clean W(110), MoCl5 adsorbed on a full inhibitor layer of FC6H4NH2 (bound by FC6H4NH2 → C6H5NF* + ½ H2; 2.7 per nm²), 1.48 nm² surface unit cell; r2SCAN+rVV10 (remark: not checked against measurements; it binds more strongly between the inhibitors; the adsorbed precursor is ionized, so this holds only at about one per cell); molecular adsorption energy (negative if bound) -1.82 eV
bare TiN(100) surface, bis(ethylcyclopentadienyl)ruthenium adsorbed on a full inhibitor layer of p-toluidine (bound by toluidine → C7H8N* + ½ H2; 5.6 per nm²), less one molecule per cell,, 1.78 nm² surface unit cell; transition-state theory on optB88-vdW//r2SCAN+rVV10 (remark: not checked against measurements; with estimated vibrations); Arrhenius activation energy of molecular desorption (250 °C) 0.83 eV; log10 of the rate constant of molecular desorption in s⁻¹ (150 °C) 8.3; log10 of the rate constant of molecular desorption in s⁻¹ (250 °C) 10.2; log10 of the rate constant of molecular desorption in s⁻¹ (350 °C) 11.5
disordered RuO2/Ru(0001) with 3.8 OH nm⁻², a stand-in for ruthenium's native oxide, reaction AlMe3 → C3H8Al* + H* (by C-H scission; AlMe3 = trimethylaluminium), 1.57 nm² surface unit cell; r2SCAN+rVV10 (remark: not checked against measurements; a structure isn't fully relaxed; one patch of a glass that a learned potential made; other bonds change too; the reference surface relaxed to a lower form); reaction energy (from the separated reactants to the adsorbed products) -1.82 eV
a-Al2O3 with an OH site density of 7.2 sites/nm², reaction O-H* + ZnEt2 → O-ZnEt* + C2H6 (ZnEt2 = diethylzinc) at a full inhibitor layer of aniline (bound by aniline + OH* → C6H6N* + H2O; 4.5 per nm²), less one molecule per cell,, 1.11 nm² surface unit cell; HSE06-D3(BJ)//r2SCAN+rVV10 (remark: not checked against measurements; crowded by its periodic images; one patch of a glass that a learned potential made; the slab has a lower form); activation barrier (from the adsorbed state) 0.90 eV
bare Ru(0001), reaction CoCp2 → C10H9Co* + H* (by C-H scission; CoCp2 = bis(cyclopentadienyl)cobalt) at a full inhibitor layer of acetylacetone (enol) (bound by Hacac → C5H7O2* + ½ H2; 2.5 per nm²), 1.57 nm² cell; r2SCAN+rVV10 (remark: an unconfirmed saddle; the inhibitors move aside, over an unknown barrier); reacting C-H distance at the transition state 1.48 Å; reacting H-Ru distance at the transition state 3.15 Å; reacting C-Ru distance at the transition state 2.07 Å
SiO2 (amorphous, dried, strained exposed Si, 1.4 free OH/nm²), reaction O-H* + RuCp2 → O-Ru(C5H5)* + CpH (RuCp2 = bis(cyclopentadienyl)ruthenium), 1.45 nm² surface unit cell; HSE06-D3(BJ)//r2SCAN+rVV10 (remark: r2SCAN+rVV10 missed its lab check on barriers; one patch of a glass that a learned potential made; the slab has a lower form); activation barrier (from the adsorbed state) 2.17 eV; transition-state energy (relative to the separated reactants) 1.28 eV
wurtzite CoO(0001) with 5.7 bridging OH per nm² (a model of cobalt's native oxide), reaction RuCpEt(CO)2 → C9H9O2Ru* + H* (by C-H scission; RuCpEt(CO)2 = dicarbonyl(cyclopentadienyl)(ethyl)ruthenium), 1.40 nm² cell, gas at 10 Pa; transition-state theory on rev-vdW-DF2//r2SCAN+rVV10 (remark: this method missed its lab check on sticking probabilities; a by-product's leaving isn't counted; a lower path may exist; the product can fall back, so it assumes a further step that takes 1 s; this method nearly closes the oxide's gap; with estimated vibrations); log10 of the net rate per site in s⁻¹, ignoring competing reactions (150 °C) -10.6; log10 of the net rate per site in s⁻¹, ignoring competing reactions (250 °C) -11.5; log10 of the net rate per site in s⁻¹, ignoring competing reactions (350 °C) -12.0; log10 of the net rate per site in s⁻¹, ignoring competing reactions (450 °C) -12.4
(2×1)-O/Mo(110) with 1/2 ML of O at 3-fold sites, reaction HfCp(NMe2)3 → C11H22HfN3* + H* (by C-H scission, on the surface's metal atoms; HfCp(NMe2)3 = (cyclopentadienyl)tris(dimethylamido)hafnium), surface cell area 1.12 nm², p = 10 Pa; transition-state theory on r2SCAN+rVV10 (remark: this method missed its lab check on sticking probabilities; a lower path may exist; assumes that the H is carried off; crowded by its periodic images; other bonds change too; with estimated vibrations); log10 of the net rate per site in s⁻¹, ignoring competing reactions (150 °C) 4.1; log10 of the net rate per site in s⁻¹, ignoring competing reactions (250 °C) 4.1; log10 of the net rate per site in s⁻¹, ignoring competing reactions (350 °C) 4.0; log10 of the net rate per site in s⁻¹, ignoring competing reactions (450 °C) 3.8
amorphous WO3, OH coverage 4.1 nm⁻² (native WOx model), reaction O-H* + Ru(EtCp)(dmpd) → O-Ru(EtCp)* + Hdmpd (Ru(EtCp)(dmpd) = (2,4-dimethylpentadienyl)(ethylcyclopentadienyl)ruthenium), surface cell area 1.46 nm², p = 10 Pa; transition-state theory on r2SCAN+rVV10 (remark: this method missed its lab check on sticking probabilities; a lower path may exist; one patch of a glass that a learned potential made; the saddle may be that of another motion); Arrhenius activation energy of the reaction from the adsorbed state (250 °C) 0.23 eV; log10 of the prefactor of the reaction from the adsorbed state in s⁻¹ (250 °C) 12.9; log10 of the rate constant of the reaction from the adsorbed state in s⁻¹ (250 °C) 10.7; log10 of the reverse rate constant in s⁻¹ (250 °C) 10.2; log10 of the reaction probability per collision (250 °C) -0.9
bare Cu(111), reaction [C2H4S2]H* + HfCl4 → [C2H4S2]HfCl3* + HCl at a full inhibitor layer of 1,2-ethanedithiol (bound by ethanedithiol → C2H5S2* + ½ H2; 6.1 per nm²), 1.48 nm² cell; optB88-vdW//r2SCAN+rVV10 (remark: not checked against measurements; an unconfirmed saddle); transition-state energy (relative to the separated reactants) 0.05 eV; activation barrier (from the adsorbed state) 0.87 eV
hydroxylated wurtzite ZnO(0001), with 5.6 bridging OH per nm², tetrakis(ethylmethylamido)hafnium adsorbed, 1.08 nm² cell, gas at 10 Pa; transition-state theory on optB88-vdW//r2SCAN+rVV10 (remark: not checked against measurements; includes a rearrangement of the surface; the polar slab has an unscreened field); log10 of the equilibrium fractional coverage by the intact molecule, ignoring reactions (250 °C) 0.0
bare NiSi(010), in the setting Pnma, whose b is the shortest axis, reaction Ru(EtCp)2 → C14H17Ru* + H* (by C-H scission; Ru(EtCp)2 = bis(ethylcyclopentadienyl)ruthenium) at a full inhibitor layer of aniline (bound by aniline → C6H6N* + H*; 2.7 per nm²), less one molecule per cell,, 1.13 nm² cell; rev-vdW-DF2//r2SCAN+rVV10 (remark: not checked against measurements; crowded by its periodic images; the slab has a lower form); activation barrier (from the adsorbed state) 1.30 eV
a-HfO2 with an OH site density of 6.7 sites/nm², reaction Si2H6 → SiH2(SiH3)* + H*, surface cell area 1.19 nm², p = 10 Pa; transition-state theory on r2SCAN+rVV10 (remark: this method missed its lab check on sticking probabilities; a lower path may exist; one patch of a glass that a learned potential made; other bonds change too; the product can fall back, so it assumes a further step that takes 1 s; the saddle may be that of another motion; with estimated vibrations); log10 of the net rate per site in s⁻¹, ignoring competing reactions (150 °C) -12.5; log10 of the net rate per site in s⁻¹, ignoring competing reactions (250 °C) -12.7; log10 of the net rate per site in s⁻¹, ignoring competing reactions (350 °C) -12.8; log10 of the net rate per site in s⁻¹, ignoring competing reactions (450 °C) -12.9
amorphous MoO3 with 4.1 OH per nm² (a model of molybdenum's native oxide), carrying the product of O-H* + Ru(EtCp)(NC4H4) → O-Ru(EtCp)* + pyrrole, reaction Ru(EtCp)* + H2 → RuH* + EtCpH, 1.46 nm² surface unit cell; optB88-vdW//r2SCAN+rVV10 (remark: not checked against measurements; from a constrained structure, not a true saddle; one patch of a glass that a learned potential made; the precursor's own reaction is doubtful); activation barrier (from the adsorbed state) 0.57 eV; transition-state energy (relative to the separated reactants) 0.44 eV
clean Co(0001), reaction Ru(acac)2(CO)2 → C12H13O6Ru* + H* (by C-H scission; Ru(acac)2(CO)2 = bis(acetylacetonato)dicarbonylruthenium), surface cell area 1.47 nm², p = 10 Pa; transition-state theory on optB88-vdW//r2SCAN+rVV10 (remark: r2SCAN+rVV10 missed its lab check on sticking probabilities; a higher saddle may lie on the way; an unconfirmed saddle; crowded by its periodic images; from a constrained structure, not a true saddle; the adsorbed molecule has a nearly broken bond); log10 of the net rate per site in s⁻¹, ignoring competing reactions (150 °C) 4.1; log10 of the net rate per site in s⁻¹, ignoring competing reactions (250 °C) 4.1; log10 of the net rate per site in s⁻¹, ignoring competing reactions (350 °C) 4.0; log10 of the net rate per site in s⁻¹, ignoring competing reactions (450 °C) 4.0
Cu2O(100) with 5.6 bridging OH per nm² (a model of copper's native oxide), carrying the product of Ru(cymene)(chd) → C16H21Ru* + H* (by C-H scission, and then H2O leaves to the gas, taking the surface's OH with it), H2 adsorbed, surface cell area 1.43 nm², p = 10 Pa; transition-state theory on HSE06-D3(BJ)//r2SCAN+rVV10 (remark: not checked against measurements; the precursor's own reaction is doubtful); log10 of the equilibrium fractional coverage by the intact molecule, ignoring reactions (250 °C) -8.0
bare cubic TaN(100), distorted, reaction HfCp2Cl2 → C10H9Cl2Hf* + H* (by C-H scission, with the H going to the surface's N; HfCp2Cl2 = dichlorobis(cyclopentadienyl)hafnium), 1.54 nm² surface unit cell; optB88-vdW//r2SCAN+rVV10 (remark: r2SCAN+rVV10 missed its lab check on barriers; a structure isn't fully relaxed; its electronic state is in doubt; the ideal slab's distortion is peculiar to this cell); activation barrier (from the adsorbed state) 0.80 eV; transition-state energy (relative to the separated reactants) -1.64 eV
Si0.5Ge0.5(100) terminated with OH on the Si atom and H on the Ge atom of every dimer, on alternate sides of the row, inhibitor layer of (dimethylamino)trimethylsilane (bound by SiMe3(NMe2) + H* → SiC3H9* + C2H7N), 1.22 nm² surface unit cell; optB88-vdW//r2SCAN+rVV10 (remark: r2SCAN+rVV10 missed its lab check on layers' densities and losses); saturation coverage (until sites run out or further molecules gain over 0.5 eV less than the first) 3.3 molecules per nm²
bare Cu(111) vs. amorphous Al2O3 at an F density of 7.2 nm⁻², initial uptake of tetrakis(tert-butoxo)hafnium with no inhibitor, precursor pressure of 10 Pa; transition-state theory on r2SCAN+rVV10 (no better than guessing on published processes) (remark: this method missed its lab check on sticking probabilities; first steps on ideal surfaces, not a film's selectivity; one patch of a glass that a learned potential made; the slab has a lower form; this approach missed its lab check on selectivity; uptake on fluorinated Al2O3 may be too high); log10 of the uptake rate on Cu(111) over that on fluorinated Al2O3 (150 °C) 0.0; log10 of the uptake rate on Cu(111) over that on fluorinated Al2O3 (250 °C) -1.0
GaN(0001) with 3/4 ML OH and 1/4 ML H2O on the top-layer Ga atoms, reaction Ru(tmm)(CO)3 → Ru(tmm)(CO)2* + CO (Ru(tmm)(CO)3 = tricarbonyl(trimethylenemethane)ruthenium), surface cell area 1.05 nm², p = 10 Pa; transition-state theory on HSE06-D3(BJ)//r2SCAN+rVV10 (remark: r2SCAN+rVV10 missed its lab check on sticking probabilities; the polar slab has an unscreened field; the slab has a lower form); Arrhenius activation energy of the reaction from the adsorbed state (250 °C) 1.70 eV; log10 of the rate constant of the reaction from the adsorbed state in s⁻¹ (250 °C) -3.3; log10 of the reverse rate constant in s⁻¹ (250 °C) 8.1; log10 of the reaction probability per collision (250 °C) -16.2
a-Si3N4 with 4.3 NH2/nm² and 4.3 NH/nm², reaction C4H7O2* + H2O → nPrCOOH + OH* at a full inhibitor layer of butanoic acid (bound by nPrCOOH + NH2* → C4H7O2* + NH3; 4.3 per nm²), surface cell area 1.16 nm², p = 10 Pa; transition-state theory on HSE06-D3(BJ)//r2SCAN+rVV10 (remark: r2SCAN+rVV10 missed its lab check on layers' densities and losses; a higher saddle may lie on the way; a lower path may exist; an unconfirmed saddle; its edge-sharing tetrahedra may be unusually reactive; one patch of a glass that a learned potential made; the slab has a lower form; with estimated vibrations); Arrhenius activation energy of the reaction from the adsorbed state (250 °C) 1.00 eV; log10 of the rate constant of the reaction from the adsorbed state in s⁻¹ (250 °C) 5.0; log10 of the reverse rate constant in s⁻¹ (250 °C) 6.5; log10 of the reaction probability per collision (250 °C) -5.7
Si(100)-(2×1), with one H on each dimer atom, carrying the product of Si-H* + Ru(cymene)(chd) → Si-Ru(cymene)(chd·H)*, H2 adsorbed, 1.18 nm² surface unit cell; r2SCAN+rVV10 (remark: the precursor's own reaction is doubtful); change in the cell's dipole moment on adsorption (positive if its positive end points outward) -0.01 e Å; zero-point correction to the adsorption energy 0.03 eV; harmonic entropy of adsorption (250 °C, 1 bar) -56 J/(mol K)
clean (001) surface of C54-TiSi2, H2 adsorbed on a full inhibitor layer of ethanol (bound by EtOH → C2H5O* + H*; 5.1 per nm²), 1.57 nm² surface unit cell; r2SCAN+rVV10 (remark: the reference surface relaxed to a lower form; the slab has a lower form); shortest distance from the molecule's H to the surface's H 2.78 Å; net Bader charge of the adsorbed molecule 0.00 e
TiN(111), with a full layer of F in the places of the next N versus amorphous HfO2 with 6.7 OH per nm², initial uptake of MoO2Cl2 with no inhibitor, precursor at 10 Pa; transition-state theory on rev-vdW-DF2//r2SCAN+rVV10 (no better than guessing on published processes) (remark: this method missed its lab check on sticking probabilities; first steps on ideal surfaces, not a film's selectivity; one patch of a glass that a learned potential made; the limits are for a further step that takes 1 s or no time; this approach missed its lab check on selectivity; uptake on F-covered TiN is rough); lower limit of log10 of the uptake rate on F-covered TiN over that on HfO2 (250 °C) -8.6; lower limit of log10 of the uptake rate on F-covered TiN over that on HfO2 (400 °C) -10.4; lower limit of log10 of the uptake rate on F-covered TiN over that on HfO2 (550 °C) -11.2; upper limit of log10 of the uptake rate on F-covered TiN over that on HfO2 (250 °C) -5.1; upper limit of log10 of the uptake rate on F-covered TiN over that on HfO2 (400 °C) -4.9; upper limit of log10 of the uptake rate on F-covered TiN over that on HfO2 (550 °C) -4.4